Computed values

[harmonic transition-state theory on rev-vdW-DF2] elementary step N2H4* → 2 NH2* on an Rh(111) slab with 1.9 EtCp/nm² precoverage, A = 1.57 nm² (remark: this method missed its lab check on clean surfaces' barriers; any barrier to entering the layer is left out): log10(reaction probability per collision from the gas) at 300 °C, site blocking by the layer ignored = 0.0